First-principles data

When an O atom (bonded to 2 Si at 1.62 Å with an angle of 126°; 2.5 Å from the defect's centre; 2.5 Å into the amorphous SiO2 from the Si/SiO2 interface at the channel's upper face) at an O vacancy (charge 0; 2.5 Å into the amorphous SiO2 from the Si/SiO2 interface at the channel's upper face) in a stack of HfO$_{2}$/SiO$_{2}$/Si(110) is calculated with r2SCAN ΔSCF on HSE06 geometries (remark: atoms' shifts narrowly missed their lab check; one small model of the interface), the O 1s chemical shift relative to the same atom in the absence of the defect is -0.33 eV. When an O atom (neighbours Ga at 1.84 Å (which has 3 O), Zn at 1.84 Å (3 O), In at 2.07 Å (5 O); 2.57 Å from the defect) at an O vacancy holding one H (charge +1; as H on metal; the missing O was bonded to 1 Ga and 3 Zn; nearest metals Ga at 1.7 Å, Zn at 2.0 Å, Zn at 2.3 Å, Zn at 2.6 Å and Ga at 3.8 Å) in low-density a-InGaZnO$_{4}$ (ρ = 4.75 g/cm³) is calculated with LAK ΔSCF on r2SCAN geometries (remark: not checked against measurements; a learned potential made the glass; without the cell's charged background, about 0.2 eV higher per unit of positive charge), the O 1s core-level binding energy shift relative to the O average in the defect-free film is 0.23 eV. We ran HSE06 ΔSCF on r2SCAN geometries on an O atom (neighbours Zn at 1.88 Å (which has 4 O), Zn at 1.90 Å (4 O), In at 2.13 Å (5 O); 3.12 Å from the defect) at an O vacancy holding one H (charge -1; as H on metal; the missing O was bonded to 1 In, 1 Ga and 2 Zn; nearest metals Zn at 2.1 Å, In at 2.3 Å, Zn at 2.3 Å, Ga at 2.5 Å and Ga at 3.4 Å) in amorphous oxide with a metal composition of In:Ga:Zn = 1:1:2 (remark: not checked against measurements; a learned potential made the glass; metals trap two of the electrons, and in HSE06 such forms are almost never as stable as charge +1; includes a lasting rearrangement of the glass; without the cell's charged background, about 0.2 eV higher per unit of positive charge) and found that its O 1s core-level binding energy shift relative to the O average in the defect-free film is -0.95 eV. We ran LAK ΔSCF on r2SCAN geometries on an O atom (neighbours Ga at 1.81 Å (which has 4 O), Zn at 1.97 Å (4 O), Zn at 2.00 Å (4 O); 2.54 Å from the defect) at interstitial H (charge -1; as H on metal; nearest metals Ga at 1.5 Å, Zn at 2.2 Å, Zn at 2.3 Å, Zn at 2.9 Å and Zn at 3.4 Å) in amorphous Ga-Zn oxide (Ga:Zn = 1:2) (remark: not checked against measurements; a learned potential made the glass; usually not the lowest form at this charge; without the cell's charged background, about 0.2 eV higher per unit of positive charge) and found that its O 1s core-level binding energy shift relative to the O average in the defect-free film is -0.18 eV. We ran RPBE ΔSCF on r2SCAN+rVV10 geometries on an O atom (in MoO2; bonded to Mo, and to Ti of the surface; one of 2 alike) of the adsorbed product of the step MoO2Cl* → MoO2* + Cl* (earlier: MoO2Cl2 dissociates at its bond to Cl) on pristine TiN(100) (adsorbed at an areal density of 0.86/nm²) (remark: not checked against measurements; the product may have lower forms) and found that its ΔBE(O 1s) vs. O bonded to Mo in MoO$_{2}$Cl$_{2}$(g) (adsorbate-free surface work function Φ added) is -5.92 eV. We ran HSE06 ΔSCF on HSE06+D3(BJ) geometries on an O atom (bonded to 5 Hf at 2.10 to 2.71 Å; 4.4 Å from the defect's centre; 4.7 Å into the amorphous HfO2 from the interface) at an O vacancy (charge +2; 2.1 Å into the amorphous HfO2 from the interface) in a stack of amorphous HfO2 on monolayer MoS2 (remark: atoms' shifts narrowly missed their lab check; one small model of the interface) and found that its O 1s chemical shift relative to the same atom in the absence of the defect is 0.42 eV. We ran PBEsol ΔSCF on HSE06 geometries on an O atom (bonded to 1 H at 0.98 Å and 2 Si at 1.77 to 1.78 Å; bonded to the added H; 4.8 Å into the amorphous SiO2 from the interface) at interstitial H (charge +1; 5.4 Å into the amorphous SiO2 from the interface) in a stack of SiO2 on Si(001) (model 2) (remark: atoms' shifts narrowly missed their lab check; one small model of the interface; a final state kept from drawing electrons into an empty level) and found that its O 1s BE shift (reference: mean peak position inside the amorphous SiO$_{2}$, defect absent) is 3.78 eV, its ΔE$_{init}$(O 1s) relative to the mean binding energy inside defect-free a-SiO$_{2}$ is 3.61 eV and its total minus initial-state O 1s BE shift, both measured from the mean line inside the amorphous SiO$_{2}$ with the defect absent is 0.17 eV. When an O atom (neighbours Zn at 1.91 Å (which has 4 O), In at 2.10 Å (6 O), In at 2.24 Å (5 O), In at 2.36 Å (6 O); 3.84 Å from the defect) at an O vacancy holding one H (charge -1; as H on metal; the missing O was bonded to 2 In and 2 Ga; nearest metals Ga at 1.8 Å, Ga at 2.2 Å, In at 2.3 Å, In at 2.3 Å and Ga at 3.4 Å) in amorphous In-Ga-Zn oxide (In:Ga:Zn = 4:1:1) is calculated with HSE06 ΔSCF on r2SCAN geometries (remark: not checked against measurements; a learned potential made the glass; the structure isn't a minimum in HSE06; it may ionize in a larger cell; metals trap two of the electrons, and in HSE06 such forms are almost never as stable as charge +1; without the cell's charged background, about 0.2 eV higher per unit of positive charge), the O 1s core-level binding energy shift relative to the O average in the defect-free film is -0.04 eV.